First-principles data

1. ZnEt2 adsorbed on fluorinated monoclinic HfO2(001), with 7.6 bridging F per nm², molecular adsorption, coverage 0.95 nm⁻²: r²SCAN+rVV10 (remark: one of several forms of this termination; the surface is metastable, as it has a lower form) shortest bond from adsorbate C to surface Hf 2.64 Å, shortest bond from adsorbate H to surface Hf 2.34 Å, shortest bond from adsorbate Zn to surface O 2.06 Å, largest change in Zn-C bond length on adsorption 0.092 Å
2. cyclo[CH2CH2CHCHCH] adsorbed on Si-terminated HfSi(210) (axes b < c < a): rev-vdW-DF2 shortest bond from adsorbate C to surface Hf 2.39 Å, shortest bond from adsorbate H to surface Hf 2.31 Å, shortest bond from adsorbate C to surface Si 1.95 Å, longest C-C bond length within the adsorbate 1.55 Å
3. C2H5 adsorbed on Hf/N-terminated HfN(100): rev-vdW-DF2 (remark: the program warned about an electronic state) shortest bond from adsorbate C to surface Hf 2.31 Å, longest C-H bond length within the adsorbate 1.12 Å, C-C bond length within the adsorbate 1.53 Å